DFT results

When In$_2$O$_3$:Nb (Ia-3, [Nb] = 9.5×10²⁰ cm⁻³, 3.12% of In sites) (ordered array of neutral impurities, 6 nearest-neighbor O, pure host's r2SCAN lattice, local symmetry 2, spin-orbit coupling neglected) is calculated with TASK on r²SCAN geometries (remark: not checked against measurements; another form is close in energy, and other methods may prefer it; its carriers are neither clearly free nor bound), the change in VBM energy due to doping, with the host atom cores as reference is -0.081 eV, the Bloch spectral weight of the VB edge is 90 %, the Nb contribution to the valence band maximum is 0.0 %, the CBM shift upon doping, with host-core alignment is -0.053 eV, the remaining spectral weight at the bottom of the conduction band is 98 % and the fraction of the conduction band edge state on niobium is 0.5 %.
We ran LAK on r²SCAN geometries on R3m InGaZnO$_4$ with 11.1% of the In atoms replaced by Ti (1.4×10²¹ cm⁻³) (crystalline, Ga and Zn in distinct layers, ordered neutral dopants, lattice constants fixed at pristine r2SCAN values, SOC neglected) (remark: not checked against measurements; its carriers are neither clearly free nor bound) and found that its change in VBM energy due to doping, with the host atom cores as reference is 0.007 eV, its Bloch spectral weight of the VB edge is 99 %, its Ti contribution to the valence band maximum is 0.1 %, its VBM spin splitting (minority − majority) is 0.000 eV, its CBM shift upon doping, with host-core alignment is 0.094 eV and its remaining spectral weight at the bottom of the conduction band is 96 %.